Calculated properties

[r2SCAN] LuRu2Ga (space group No. 225), (100)-oriented surface: work function φ = 4.00 eV
[r2SCAN] Er2OsIr (space group No. 123), (102)-oriented surface: work function φ = 4.04 eV
[r2SCAN] Zr6In2N (space group No. 225), (111)-oriented surface: work function φ = 4.01 eV
[r2SCAN] Co3Ni5 (space group No. 10), (001)-oriented surface: work function φ = 4.47 eV